crystal & space group & method & polar optical phonon (POP) fraction of intrinsic electron scattering at 600 K [%] & AMSET peak σS² along the most favourable axis divided by σS² along the least favourable axis at equal n-type doping and 600 K & peak n-type thermoelectric power factor S²σ at 600 K along the most favorable axis, from AMSET [μW/(cm K²)] & electrical conductivity σ calculated with AMSET for 10¹⁹ cm⁻³ electron doping at 600 K [S/cm] & electron mobility at n = 10¹⁹ cm⁻³ and 600 K (AMSET) [cm²/Vs] \\
\hline
Be2GeSiAs4 & I-4 & AMSET without the carriers' screening of phonons (r2SCAN's bands fitted to HSE06's, with spin-orbit coupling) & 97 & 1.5 & 19.4 & 209 & 130 \\